Calculated properties

Neutral V_Ir (7-fold site) in Y₃Ir₇Ni₂ in C2/m (36-atom cell, from the pure elements) was studied in HSE06 (remark: doubtful: it includes the strain energy of another functional's geometry), where its formation energy equals 2.0 eV.

Re substituting for Nb in LiNbO2 in P63/mmc (1 in 8) was studied in TASK, where its theoretical widest gap near the Fermi level equals 1.051 eV and its theoretical gap between filled and empty levels equals 0.354 eV.

A neutral O vacancy (site 4 of 4) in ZnV2O4 in R3m (28-atom cell, from the pure elements) was studied in r²SCAN, where its formation energy equals 5.4 eV.

A neutral Ga interstitial in MgGa3 in Pm-3m (32-atom cell, Ga-rich) was studied in HSE06 (remark: doubtful: it includes the strain energy of another functional's geometry), where its formation energy equals 1.0 eV.